Calculated properties

[DFT-r2SCAN] CaPdO3 [P6_322, No. 182], neutral Pd vacancy defect, 30-atom cell, from the pure elements: E_f = 5.37 eV
[vdW-DF-cx] In2Al4PSb5 [P1, No. 1], neutral Sb vacancy defect (site 1 of 5), 24-atom cell, from the pure elements (remark: doubtful: it includes the strain energy of another functional's geometry): E_f = 2.80 eV